Q: What does PBEsol (partly with r2SCAN force constants) + T-matrix and Boltzmann transport give for a C_Sb center in AlSb (F-43m) (charge -1, no free-carrier scattering, 1e20 defects/cm³) (remark: the same calculation in r2SCAN missed its lab check on dopants that give free carriers; the defect's scattering is probably a little low)?
A: The mean phonon-defect scattering rate from the force-constant change alone (0.5 THz) is 0.029 ns⁻¹, the mean phonon-defect scattering rate from the force-constant change alone (1 THz) is 0.97 ns⁻¹, the mean phonon-defect scattering rate from the force-constant change alone (1.5 THz) is 17 ns⁻¹, the mean phonon-defect scattering rate from the force-constant change alone (2 THz) is 97 ns⁻¹ and the mean phonon-defect scattering rate from the force-constant change alone (3 THz) is 120 ns⁻¹.

Task: estimate the HSE06 (partly with r2SCAN force constants) + T-matrix and Boltzmann transport result for Ge on Be's site in wurtzite BeO (P63mc) (charge +2, no free-carrier scattering, 1e20 defects/cm³, averaged over directions) (remark: the same calculation in r2SCAN missed its lab check on dopants that give free carriers; the defect's scattering is probably a little low).
Answer: reduction of the lattice thermal conductivity at 300 K 59 % and added thermal resistivity at 300 K 3.7 m K/kW

Q: What does PBEsol give for a Fe_B center in BN (F-43m) (charge +1) (remark: from a small supercell, whose images affect the defect strongly)?
A: The on-site force constant of Fe (in any direction) is 39.1 eV/Å².

Q: What does rev-vdW-DF2 give for a single C-for-Ti substitution 1.3 Å deep in the Si-terminated C49-TiSi2(021) slab (axes a < c < b, C relaxes off the site) (remark: this method missed its lab check on pure metals; the real surface would probably be partly covered by its own adatoms)?
A: The substitution energy (C taken from gaseous CH4 minus 2 H2, Ti returned to solid Ti) is 4.74 eV and the segregation energy (from the like site 4.5 Å deep, negative if this site is favored) is -0.77 eV.

Task: estimate the B2GP-PLYP-D3(BJ)//ωB97X-D3(BJ) result for gaseous tBuOH (name: tert-butanol).
Answer: vertical ionization energy 10.33 eV and adiabatic ionization energy 9.62 eV

Task: estimate the PBE0-D3(BJ) on r2SCAN+rVV10 geometries result for the reaction Zn-O + H2O → Zn-OH + H-O of one molecule with one Zn-O bond in non-crystalline InGaZnO4 (at one 1.89 Å bond picked as typical, with the attacked Zn bonded to 4 O, and the leaving O to 2 Ga and 1 Zn at angles of 114° and 128° to the bond) (remark: barely checked against measurements; a learned potential made the glass; other bonds change too; probably about 0.2 eV too low, to judge by coupled cluster on molecules; the search is unsure in glasses with a metal; includes the molecule's move from another atom, where it may react more easily; the attacked bond doesn't fully break).
Answer: activation barrier (from the molecule's lowest state beside the bond) 1.44 eV

Task: estimate the harmonic transition-state theory on r2SCAN+rVV10//rev-vdW-DF2 result for the reaction Co(tmeda)Cl* → CoCl* + tmeda* on Al/Co-terminated CoAl(110) (tmeda: tetramethylethylenediamine) (remark: the same calculation in rev-vdW-DF2 missed its lab check on barriers; the energy of spin polarization is rev-vdW-DF2's; the program warned about an electronic state; may be too high, as its change with spin is borrowed; only an estimate, as no saddle converged; the slab's lower magnetic state isn't used).
Answer: log10 of the backward rate constant in s⁻¹ (300 °C, per site at unit coverages) 10.1

Q: What does RPBE on rescaled r2SCAN geometries give for a free-standing (111) slab, 1.53 nm thick, of CoSi2 (Fm-3m) (15 atomic layers, both faces Si-terminated and cut 0.77 Å above the next Co layer, 300 K, current along [10-1]) (remark: not checked against measurements)?
A: The ballistic conductance per width is 15.3 G₀/nm, the ballistic conductance per cross-sectional area is 0.763 ×10¹⁵ S/m², the ratio to the bulk's ballistic conductance per area is 0.974 and the ratio to the bulk's conductivity (at the same constant relaxation time) is 0.802.

Q: What does rev-vdW-DF2//r2SCAN+rVV10 give for tetrakis(dimethylamido)hafnium adsorbed on a full inhibitor layer of butanethiol (bound by BuSH + OH* → C4H9S* + H2O; 3.3 per nm²) on amorphous HfO2 with 6.7×10¹⁴ OH/cm² (1.19 nm² cell) (remark: not checked against measurements; one patch of a glass that a learned potential made)?
A: The molecular adsorption energy (negative if bound) is -0.77 eV.

Q: What does PBEsol give for wurtzite AlN with Sc on 41.7% of the cation sites (stress-free, one quasi-random Al28Sc20N48 cell, single domain) (remark: functionals disagree widely)?
A: The piezoelectric constant d33,f of a clamped film (along c) is 22.38 pm/V.

Q: What does RPBE on rescaled PBEsol geometries give for the (5 4 -1) face of Ta (Im-3m) (unreconstructed, vicinal to (110)) (remark: not checked against measurements)?
A: The surface energy is 2.38 J/m2.

Q: What does HSE06-D3(BJ)//r2SCAN+rVV10 give for the reaction O-H* + SiH4 → O-SiH3* + H2 on amorphous Al2O3 with 7.2×10¹⁴ OH/cm² (1.11 nm² cell) (remark: r2SCAN+rVV10 missed its lab check on barriers; a higher saddle may lie on the way; an unconfirmed saddle; one patch of a glass that a learned potential made; other bonds change too; the slab has a lower form)?
A: The transition-state energy (relative to the separated reactants) is 0.38 eV.

Q: What does r2SCAN + transition-state theory with r2SCAN vibrations give for ScAl2 (Fd-3m) (0.2 at.% excess Sc) (remark: this method missed its lab check on diffusion in compounds; a lower path may exist)?
A: The Arrhenius activation energy at 300 °C of the net-transport (not tracer) diffusivity of Sc is 1.73 eV, the log10 of the net-transport (not tracer) diffusivity of Sc in cm²/s at 100 °C is -28.0, the log10 of the net-transport (not tracer) diffusivity of Sc in cm²/s at 300 °C is -19.8, the log10 of the net-transport (not tracer) diffusivity of Sc in cm²/s at 400 °C is -17.5, the prefactor of the net-transport (not tracer) diffusivity of Sc is 3e-05 cm²/s and the activation volume of the net-transport (not tracer) diffusivity of Sc is 0.58 atomic volumes.

Q: What does a collision-limit estimate on ωB97M(2)//PBE0-D3(BJ) give for the gas-phase reaction Ge(triaz)2 → Ge(triaz) + triaz (triaz: 1,3-diisopropyltriazenido) (remark: not checked against measurements)?
A: The log10 of an upper bound on the high-pressure rate constant in s⁻¹ (200 °C) is -10.7, the log10 of an upper bound on the high-pressure rate constant in s⁻¹ (300 °C) is -5.0 and the log10 of an upper bound on the high-pressure rate constant in s⁻¹ (400 °C) is -1.0.

Q: What does RPBE//rev-vdW-DF2 give for an adlayer of NiCp on Ni/Si-terminated NiSi(010) (axes b < a < c) (1.16 nm² cell) (remark: not checked against measurements; the surface itself rearranges)?
A: The mean formation energy per adsorbate (3.5 per nm², against Ni(s), CH4(g) and H2(g)) is 6.13 eV.

Task: estimate the r2SCAN on HSE06 geometries result for P on Si's site next to interstitial O in beta-Si3N4 (P63/m) (charge 0, spin 1/2, about Cs symmetry).
Answer: net spin on all the N atoms 0.99 electrons, net spin on all the O atoms 0.00 electrons, net spin on all the P atoms 0.00 electrons and net spin on all the Si atoms 0.01 electrons